Cr3Si-type Ti3Pt, Ti-site In, 1 out of 24 by OFR2 (remark: doubtful: it includes the strain energy of another functional's geometry) -> energy of substitution 0.52 eV
PtCuAl in No. 216, (110) face, 6.1 Å slab by DFT (r2SCAN) -> mean density of states in a window of roughly ±0.2 eV centred on EF 0.294 states/eV per atom